DFT results

With HSE06 + transition-state theory with r2SCAN prefactors, we obtain for interstitial H in amorphous In-Ga-O with an In/Ga atomic ratio of 1/1 (number of atoms: 180, sample index: 4) (remark: a learned potential made the glass; the activation energy is too high, to judge by measurements) a log10 of the defect's diffusivity in cm²/s (charge +1, at 100 °C) of -18.0 and a log10 of the defect's diffusivity in cm²/s (charge +1, at 200 °C) of -14.4.
With DD-PBE0 + transition-state theory with r2SCAN prefactors, we obtain for interstitial H in a non-crystalline In-Sn-Zn mixed oxide (In:Sn:Zn = 3:1:2 by moles of metal) (sample mean) (remark: a learned potential made the glass; the activation energy is too high, to judge by measurements on In-Ga-Zn oxides) a log10 of the defect's diffusivity in cm²/s (at 100 °C, Fermi level at the conduction band minimum, with trapping at charge -1) of -16.7, a log10 of the defect's diffusivity in cm²/s (at 200 °C, Fermi level at the conduction band minimum, with trapping at charge -1) of -13.6, a log10 of the defect's diffusivity in cm²/s (at 300 °C, Fermi level at the conduction band minimum, with trapping at charge -1) of -11.6 and a log10 of the defect's diffusivity in cm²/s (at 400 °C, Fermi level at the conduction band minimum, with trapping at charge -1) of -10.2.
With HSE06 + transition-state theory with r2SCAN prefactors, we obtain for interstitial H in amorphous Sn-Zn-O with an Sn/Zn atomic ratio of 1/2 (number of atoms: 154, sample index: 4) (remark: a learned potential made the glass; the activation energy is too high, to judge by measurements on In-Ga-Zn oxides) a log10 of the defect's diffusivity in cm²/s (charge +1, at 100 °C) of -15.8, a log10 of the defect's diffusivity in cm²/s (charge +1, at 200 °C) of -12.9, a log10 of the defect's diffusivity in cm²/s (charge +1, at 300 °C) of -11.0 and a log10 of the defect's diffusivity in cm²/s (charge +1, at 400 °C) of -9.7.
With HSE06 (relaxed in HSE06) + transition-state theory with r2SCAN prefactors, we obtain for interstitial H in amorphous In-Sn-O with an In/Sn atomic ratio of 5/1 (sample mean) (remark: a learned potential made the glass; the activation energy is too high, to judge by measurements on In-Ga-Zn oxides) a log10 of the defect's diffusivity in cm²/s (at 100 °C, Fermi level at the conduction band minimum, with trapping at charge -1) of -19.2, a log10 of the defect's diffusivity in cm²/s (at 200 °C, Fermi level at the conduction band minimum, with trapping at charge -1) of -15.5, a log10 of the defect's diffusivity in cm²/s (at 300 °C, Fermi level at the conduction band minimum, with trapping at charge -1) of -13.0 and a log10 of the defect's diffusivity in cm²/s (at 400 °C, Fermi level at the conduction band minimum, with trapping at charge -1) of -11.4.
With HSE06 + transition-state theory with r2SCAN prefactors, we obtain for interstitial H in amorphous In-Ga-Zn oxide (In:Ga:Zn = 1:2:1) (mean over samples) (remark: a learned potential made the glass; the activation energy is too high, to judge by measurements) a log10 of the defect's diffusivity in cm²/s (charge +1, at 100 °C) of -17.9, a log10 of the defect's diffusivity in cm²/s (charge +1, at 200 °C) of -14.4, a log10 of the defect's diffusivity in cm²/s (charge +1, at 300 °C) of -12.2 and a log10 of the defect's diffusivity in cm²/s (charge +1, at 400 °C) of -10.6.
With r2SCAN + transition-state theory, we obtain for interstitial H in amorphous InGaZnO4 (cooled at 270 K/ps) (168-atom sample no. 6) (remark: a learned potential made the glass; the activation energy is too high, to judge by measurements) a log10 of the defect's diffusivity in cm²/s (at 100 °C, Fermi level at the conduction band minimum, with trapping at charge -1) of -19.1.
Calculations on interstitial H in amorphous In-Ga-Sn-Zn oxide (In:Ga:Sn:Zn = 2:1:1:2) (145-atom sample no. 1) with HSE06 (relaxed in HSE06) + transition-state theory with r2SCAN prefactors (remark: a learned potential made the glass; the activation energy is too high, to judge by measurements on In-Ga-Zn oxides) yield a log10 of the defect's diffusivity in cm²/s (charge +1, at 100 °C) of -19.4, a log10 of the defect's diffusivity in cm²/s (charge +1, at 200 °C) of -15.5, a log10 of the defect's diffusivity in cm²/s (charge +1, at 300 °C) of -13.0 and a log10 of the defect's diffusivity in cm²/s (charge +1, at 400 °C) of -11.3.
With HSE06 + transition-state theory with r2SCAN prefactors, we obtain for interstitial H in a non-crystalline In-Sn-Zn mixed oxide (In:Sn:Zn = 1:1:1 by moles of metal) (number of atoms: 150, sample index: 3) (remark: a learned potential made the glass; the activation energy is too high, to judge by measurements on In-Ga-Zn oxides) a log10 of the defect's diffusivity in cm²/s (charge +1, at 100 °C) of -16.6, a log10 of the defect's diffusivity in cm²/s (charge +1, at 200 °C) of -13.8, a log10 of the defect's diffusivity in cm²/s (charge +1, at 300 °C) of -11.9 and a log10 of the defect's diffusivity in cm²/s (charge +1, at 400 °C) of -10.6.
Calculations on interstitial H in amorphous In-Zn-O with an In/Zn atomic ratio of 1/3 (number of atoms: 153, sample index: 7) with DD-PBE0 + transition-state theory with r2SCAN prefactors (remark: a learned potential made the glass; the activation energy is too high, to judge by measurements) yield a log10 of the defect's diffusivity in cm²/s (charge +1, at 100 °C) of -17.5 and a log10 of the defect's diffusivity in cm²/s (charge +1, at 200 °C) of -14.0.
Calculations on interstitial H in amorphous Ga-Zn-O with an Ga/Zn atomic ratio of 1/1 (number of atoms: 162, sample index: 4) with HSE06 (relaxed in HSE06) + transition-state theory with r2SCAN prefactors (remark: a learned potential made the glass; the activation energy is too high, to judge by measurements; the highest saddle's energy is only estimated) yield a log10 of the defect's diffusivity in cm²/s (charge +1, at 100 °C) of -16.3, a log10 of the defect's diffusivity in cm²/s (charge +1, at 200 °C) of -13.1, a log10 of the defect's diffusivity in cm²/s (charge +1, at 300 °C) of -11.1 and a log10 of the defect's diffusivity in cm²/s (charge +1, at 400 °C) of -9.7.
With HSE06 (relaxed in HSE06) + transition-state theory with r2SCAN prefactors, we obtain for interstitial H in amorphous In-Zn oxide (In:Zn = 2:1) (168-atom sample no. 8) (remark: a learned potential made the glass; the activation energy is too high, to judge by measurements; corrected for the glass's own relaxation) a log10 of the defect's diffusivity in cm²/s (charge +1, at 100 °C) of -17.1, a log10 of the defect's diffusivity in cm²/s (charge +1, at 200 °C) of -13.6, a log10 of the defect's diffusivity in cm²/s (charge +1, at 300 °C) of -11.4 and a log10 of the defect's diffusivity in cm²/s (charge +1, at 400 °C) of -9.8.
With r2SCAN + transition-state theory, we obtain for interstitial H in amorphous In-Sn-O with an In/Sn atomic ratio of 9/1 (number of atoms: 153, sample index: 2) (remark: a learned potential made the glass; the activation energy is too high, to judge by measurements on In-Ga-Zn oxides) a log10 of the defect's diffusivity in cm²/s (charge +1, at 100 °C) of -16.2, a log10 of the defect's diffusivity in cm²/s (charge +1, at 200 °C) of -13.2, a log10 of the defect's diffusivity in cm²/s (charge +1, at 300 °C) of -11.2 and a log10 of the defect's diffusivity in cm²/s (charge +1, at 400 °C) of -9.9.